First-principles data

Formula	System	Theory	d_max from Bi to its first coordination shell [Å]	Relative change in the (100) interplanar spacing [%]
ε-Bi2O3	under biaxial strain of +3% in the (100) plane	r2SCAN meta-GGA	2.669	-3.461